Q: What does PET-OMAD-S+D3(BJ) (machine-learned potential) give for the beryllium zinc cadmium selenide BeZnCd2Se4 (P-42m) (remark: doubtful: the cell and its end members may not have kept one structure)?
A: The energy of mixing from BeZn3Se4 and BeCd3Se4 in the P-43m structure is 10.18 meV/atom.